Calculated properties

At the r²SCAN level, the (021) surface plane of AlGaSe₃ in Cc, No. 9 shows a γ_surf of 0.49 J m⁻².

At the r2SCAN+rVV10 level, the (1-10) surface of Ca4Ti4O11 in P1 shows a γ_surf of 1.37 J m⁻².

According to r2SCAN+rVV10, the (111) surface plane of Fe₅B₆ in Cmmm, No. 65 has a γ_surf of 2.22 J m⁻².

According to r²SCAN, the (102) surface plane of Zn₂AgBO₄ in I4̄2m, No. 121 has a γ_surf of 0.93 J m⁻².